Calculations on neutral V_{Ag} (site 3 of 3) in Ag3 In1 (C2/m) (32-atom simulation cell, In-rich chemical potentials) with HSE06 (remark: doubtful: it includes the strain energy of another functional's geometry) yield a formation energy of 0.5 eV.
With PBEsol, we obtain for Hg substituting for Al in Y3AlC (Pm-3m) (1 in 8) (remark: doubtful) a net spin moment of the cell of 0.440 μB and a largest spin moment on one atom of 0.060 μB.